Computed values

a single Ta adatom on Fe(100)
functional: RPBE
distance to the nearest Fe atom (at its lowest site): 2.43 Å
height above the clean surface's outermost atom (at its lowest site): 1.41 Å
Bader charge (at its lowest site): 0.33 e
magnitude of its Hirshfeld spin moment (at its lowest site): 1.22 μB